{"formula": "tetragonal NiPtCa2N", "sg": "P4/mmm, #123", "case": "substitutional Pb impurity at the Pt site, site fraction 1/6", "xc": "PET-OMAD-S (machine-learned potential)", "substitution energy [eV]": 0.92}